| Compound | Space group | Functional | Remark | Mixing energy relative to AuAlS2 and AuAlSe2 in the P2/c structure [meV atom⁻¹] |
|---|---|---|---|---|
| AuAlSeS | P2 | LAK | doubtful: it includes the strain energy of another functional's geometry | 11.19 |